Computed values

According to r²SCAN+rVV10, monoclinic C$_{7}$H$_{5}$NSSe (space group No. 14) has a main component V$_{zz}$ of the EFG tensor at S of 18.2 ×10²¹ V/m², an EFG asymmetry (S) of 0.74, a S NQCC (absolute value) of 30.6 MHz and a maximum sulfur nuclear quadrupole resonance (NQR) frequency of 16.6 MHz. According to r2SCAN meta-GGA, tetragonal Ir$_{2}$Ti$_{5}$V (space group No. 115) has an electronic DOS at the Fermi energy of 0.81 per eV per atom. At the r²SCAN+U level, monoclinic BaCuF$_{7}$In (space group No. 15) shows a magnetization of 0.082 T. According to r2SCAN meta-GGA, tetragonal ordered CaMg$_{0.5}$Zn$_{1.5}$Pt$_{2}$ (space group No. 115) has a L* value of 84, an a* of -2, a CIE b* of 9 and a CIELAB chroma C* of 10. According to r²SCAN+rVV10, rock-salt NdSe (space group Fm-3m) has an electronic DOS at the Fermi energy of 0.48 per eV per atom. At the r2SCAN meta-GGA level, Ni2Au2In (space group P4/mbm) shows a DOS at E$_{F}$ with SOC of 0.46 per eV per atom. According to r²SCAN+rVV10, monoclinic C$_{15}$H$_{15}$F$_{3}$O (space group No. 4) has a F 2p PDOS per atom integrated over occupied states of 5.1 and a fluorine 2p band centre (filled states only, valence band top at zero) of -6.36 eV. According to r2SCAN meta-GGA, hexagonal CF$_{2}$O$_{3}$RaZn (space group No. 176) has a conduction-band effective mass parallel to the ab plane of 0.47 mₑ and a conduction-band effective mass along c of 0.57 mₑ. At the r²SCAN+U shifted to the HSE06 gap level, triclinic Li$_{2}$NiNpO$_{6}$ (space group No. 1) shows a calculated offset of the absorption onset above the band gap of 0.18 eV, an energy at which direct absorption first reaches 10 per micrometre of 2.24 eV, a direct contribution to the absorption coefficient at 589 nm of 2.0 per μm and an ideal solar cell efficiency for a 0.5 μm thick absorber with direct absorption only of 23.3 %. According to r2SCAN meta-GGA, hexagonal AlNi$_{6}$Zn$_{2}$ (space group No. 189) has a 450 nm reflectance of 53 %, a 550 nm reflectance of 60 %, a 633 nm reflectance of 61 % and a 650 nm reflectance of 62 %. At the r2SCAN meta-GGA level, rhombohedral IrLa$_{2}$Ru$_{3}$ (space group No. 166) shows a mean Bader atomic volume of lanthanum of 19.1 Å3, a mean Bader atomic volume of ruthenium of 18.1 Å3 and a mean Bader atomic volume of iridium of 20.9 Å3. According to r2SCAN meta-GGA, tetragonal Ca$_{5}$GePd$_{2}$ (space group No. 140) (remark: metallic, and in good metals electrons carry most of the heat) has a K/μ of 2.08, a speed of longitudinal sound waves of 4.23 km s⁻¹, a transverse speed of sound of 2.29 km s⁻¹, a Debye velocity of 2.55 km s⁻¹, a θ$_{Debye}$ of 255 K and a lower limit of lattice thermal conductivity of 0.55 W/m·K. At the r2SCAN meta-GGA level, cubic B$_{3}$Co$_{10}$W (space group No. 225) shows a volume of 9.9 Å³/atom. At the r2SCAN meta-GGA level, monoclinic Au$_{3}$Ga$_{2}$Y (space group No. 12) shows a bare plasma frequency ω$_{pl}$ of 4.28 eV, a root-mean-square Fermi velocity of 6.66 ×10⁵ m/s, a figure of merit ρ$_{0λ}$ of 19.0 ×10⁻¹⁶ Ω m², a lowest plasma frequency ω$_{p}$ of 3.22 eV, a Drude plasma energy (maximum over directions) of 5.15 eV and a figure of merit ρλ along the optimal transport axis of 13.5 ×10⁻¹⁶ Ω m². At the r²SCAN+rVV10 level, orthorhombic Br$_{5}$RbSnTl$_{2}$ (space group No. 63) shows a main component V$_{zz}$ of the EFG tensor at Rb of -1.59 ×10²¹ V/m², an EFG asymmetry (Rb) of 0.33, a Rb NQCC (absolute value) of 5.12 MHz, a maximum rubidium nuclear quadrupole resonance (NQR) frequency of 2.61 MHz, a main component V$_{zz}$ of the EFG tensor at Tl of -10.9 ×10²¹ V/m² and an EFG asymmetry (Tl) of 0.90. At the r2SCAN meta-GGA level, monoclinic CuLaNi$_{3}$Zn (space group No. 10) shows an average Bader charge of La of 1.41 e, an average Bader charge of Ni of -0.37 e, an average Bader charge of Cu of -0.28 e and an average Bader charge of Zn of -0.02 e. At the r²SCAN+rVV10 level, triclinic C$_{15}$H$_{14}$N$_{4}$O (space group No. 2) shows a C 2p PDOS per atom integrated over occupied states of 2.7, a carbon 2p band centre (filled states only, valence band top at zero) of -5.11 eV, a H 1s PDOS per atom integrated over occupied states of 0.6, a hydrogen 1s band centre (filled states only, valence band top at zero) of -6.01 eV, an O 2p PDOS per atom integrated over occupied states of 3.8 and an oxygen 2p band centre (filled states only, valence band top at zero) of -5.62 eV. According to r²SCAN+rVV10, monoclinic Cl$_{4}$F$_{6}$Ir (space group No. 14) has a DOS at E$_{F}$ with SOC of 0.53 per eV per atom and a cohesive energy including spin-orbit coupling of 2.70 eV per atom. At the r2SCAN meta-GGA level, monoclinic Au$_{2}$Cu$_{5}$Pt$_{2}$ (space group No. 12) (remark: metallic, and in good metals electrons carry most of the heat) shows a K/μ of 3.64, a speed of longitudinal sound waves of 4.10 km s⁻¹, a transverse speed of sound of 1.84 km s⁻¹, a Debye velocity of 2.07 km s⁻¹, a θ$_{Debye}$ of 258 K and a lower limit of lattice thermal conductivity of 0.76 W/m·K. According to r2SCAN meta-GGA, CaAg3Sb2 (space group Immm) has a mean Bader atomic volume of calcium of 14.5 Å3, a mean Bader atomic volume of silver of 22.3 Å3 and a mean Bader atomic volume of antimony of 30.0 Å3. At the r²SCAN+rVV10 level, monoclinic CrPSe$_{4}$ (space group No. 12) shows a mean Bader atomic volume of chromium of 10.8 Å3, a mean Bader atomic volume of phosphorus of 14.7 Å3 and a mean Bader atomic volume of selenium of 28.8 Å3. According to r2SCAN meta-GGA, La6NiGa2 (space group P-62m) has an electronic DOS at the Fermi energy of 0.89 per eV per atom. At the r2SCAN meta-GGA level, La3Mg3TlIn2 (space group P-62m) shows an abs. cross section per particle volume (small sphere in water, 400–700 nm) of 17 μm²/μm³ and an abs. cross section per particle volume (small sphere in water, 700–1350 nm) of 3.4 μm²/μm³. At the r²SCAN+U level, triclinic BiCu$_{2}$HgLaO$_{10}$Sr$_{3}$ (space group No. 1) shows a mean Bader atomic volume of strontium of 16.3 Å3, a mean Bader atomic volume of lanthanum of 17.7 Å3, a mean Bader atomic volume of bismuth of 15.4 Å3, a mean Bader atomic volume of copper of 8.4 Å3, a mean Bader atomic volume of mercury of 23.2 Å3 and a mean Bader atomic volume of oxygen of 13.3 Å3.